V8Ni7Rh [Imm2]; PET-OMat-S (machine-learned potential) (remark: doubtful: the cell and its end members may not have kept one structure); energy of mixing from VRh and VNi in the Cmmm structure: 4.466 meV/atom